Simulation summary

With rev-vdW-DF2, we obtain for ZrTiTe4 in C2/m a DOS near EF (about ±0.4 eV) of 0.469 states/eV per atom. Calculations on Zr2Ta2FeCo in #90 (1 + 1 superlattice) with r²SCAN yield a DOS near EF (about ±0.4 eV) of 1.093 states/eV per atom. With r²SCAN, we obtain for HfFeIr2Co2Al2 in #115 a DOS near EF (about ±0.4 eV) of 0.201 states/eV per atom, a spin polarisation near the Fermi level of 86.15 % and a maximum local spin moment of 3.224 μB. With GGA-PBEsol, we obtain for SnPbTe2 in #187 (2 + 2 superlattice) a DOS near EF (about ±0.4 eV) of 0.172 states/eV per atom. With BLYP, we obtain for NaLiTi2S4 in P2/m (1 + 1 superlattice) a DOS near EF (about ±0.4 eV) of 0.559 states/eV per atom. With TASK, we obtain for Fe6AlGa in P4/mmm (1 + 1 superlattice) a DOS near EF (about ±0.4 eV) of 0.659 states/eV per atom, a spin polarisation near the Fermi level of -57.08 % and a maximum local spin moment of 2.653 μB. Calculations on ZrNb2Mn in #123 with r²SCAN yield a DOS near EF (about ±0.4 eV) of 0.851 states/eV per atom. With r²SCAN, we obtain for CdHgS2 in P4/mmm (3 + 3 superlattice) a DOS near EF (about ±0.4 eV) of 0.295 states/eV per atom.